compound	symmetry	case	functional	result
Al<sub>3</sub>Sc (scandium trialuminide)	#221	Cr<sub>Sc</sub>	r²SCAN	q<sub>Bader</sub>(Cr) 0.21 e; μ(Cr) 3.12 μ_B; relaxation volume -6.7 Å³; d<sub>min</sub>(Cr-Al) 2.83 Å
isolated Cr atom on a suspended pristine 1H-MoS<sub>2</sub> monolayer	-	at its adsorption site	r2SCAN+rVV10	QTAIM charge of Cr 0.75 e; Hirshfeld magnetic moment of Cr 4.59 μ_B; total magnetic moment 6 μ_B; d<sub>min</sub>(Cr–S) 2.41 Å; d<sub>min</sub>(Cr–Mo) 3.09 Å
one Cr atom on free-standing monolayer h-BN with a 21.8° tilt boundary of pentagons and heptagons, with N-N bonds	-	where it lands from below	r2SCAN+rVV10	QTAIM charge of Cr 0.13 e; Hirshfeld magnetic moment of Cr 5.61 μ_B; total magnetic moment 6 μ_B; d<sub>min</sub>(Cr–N) 2.54 Å; d<sub>min</sub>(Cr–B) 2.63 Å
Au (gold)	#225	chromium on a gold site at a coherent twin boundary (CTB) on (111)	r²SCAN	Bader charge of Cr at the site nearest the fault plane 1.02 e; nearest-neighbour distance of Cr at the site closest to the fault plane 2.885 Å; Bader charge of Cr far from the fault 1.03 e; distance between Cr and its closest neighboring atom, far from the fault 2.886 Å; defect relaxation volume away from the fault, in the bulk-like region -1.8 Å³
single Cr atom on freestanding monolayer 1H-TaS<sub>2</sub> with an O_S substitutional defect in the upper face	-	at the site where it settles coming from above	rev-vdW-DF2	QTAIM charge of Cr 0.96 e; d<sub>min</sub>(Cr–O) 1.89 Å; d<sub>min</sub>(Cr–S) 2.22 Å; d<sub>min</sub>(Cr–Ta) 2.72 Å
Cu	Fm-3m	Cr on Cu's site at the extrinsic stacking fault on (111)	r²SCAN	Bader charge of Cr at the site nearest the fault plane 0.75 e; nearest-neighbour distance of Cr at the site closest to the fault plane 2.56 Å; Bader charge of Cr far from the fault 0.75 e; distance between Cr and its closest neighboring atom, far from the fault 2.56 Å; defect relaxation volume away from the fault, in the bulk-like region 3.9 Å³
Ru (ruthenium metal)	#194	Cr solute atom at an Ru lattice site near the I2 SF on (0001)	r²SCAN	Bader charge of Cr at the site nearest the fault plane 0.86 e; nearest-neighbour distance of Cr at the site closest to the fault plane 2.642 Å; Bader charge of Cr far from the fault 0.85 e; distance between Cr and its closest neighboring atom, far from the fault 2.627 Å; defect relaxation volume away from the fault, in the bulk-like region -0.9 Å³
single Cr atom on freestanding monolayer 1H-WS<sub>2</sub> with an O_S substitutional defect in the upper face	-	adsorption site on approach from below	r2SCAN+rVV10	QTAIM charge of Cr 0.60 e; Hirshfeld magnetic moment of Cr 4.85 μ_B; total magnetic moment 6 μ_B; d<sub>min</sub>(Cr–S) 2.48 Å; d<sub>min</sub>(Cr–W) 3.22 Å
one Cr atom on free-standing graphene with a four-atom vacancy (one C plus its three nearest neighbours removed) whose 6 rim atoms each carry one H	-	at its adsorption site	r2SCAN+rVV10	QTAIM charge of Cr 0.97 e; Hirshfeld magnetic moment of Cr 4.06 μ_B; total magnetic moment 4 μ_B; d<sub>min</sub>(Cr–C) 2.05 Å
Ir (iridium)	#225	chromium on an iridium site at a coherent twin boundary (CTB) on (111)	r²SCAN	Bader charge of Cr at the site nearest the fault plane 1.12 e; nearest-neighbour distance of Cr at the site closest to the fault plane 2.698 Å; Bader charge of Cr far from the fault 1.13 e; distance between Cr and its closest neighboring atom, far from the fault 2.692 Å; defect relaxation volume away from the fault, in the bulk-like region -1.6 Å³
one Cr atom on free-standing monolayer InSe with one Se vacancy in the upper face	-	where it lands from above	r2SCAN+rVV10	QTAIM charge of Cr 0.67 e; Hirshfeld magnetic moment of Cr 4.14 μ_B; total magnetic moment 4 μ_B; d<sub>min</sub>(Cr–Se) 2.65 Å; d<sub>min</sub>(Cr–In) 2.70 Å
Ge	Fd-3m	interstitial Cr at the intrinsic stacking fault on (111), charge +1	r2SCAN (VASP)	Q<sub>Bader</sub>(Cr), lowest-energy fault site 0.8 e; closest chromium–germanium contact at the energetically preferred site inside the fault 2.692 Å; Bader charge of Cr far from the fault 0.7 e; d<sub>min</sub>(Cr–Ge) far from the fault 2.574 Å